Calculated properties

| Formula | Case | Functional | Remark | ε(0/-1) − E_VBM, Si [eV] |
|---|---|---|---|---|
| In on Si's site near the interface of SiO2 on Si(001) | 3.6 Å on the silicon side of interface no. 1 | r²SCAN | one site in one model; the same calculation in HSE06 missed its lab check | 0.13 |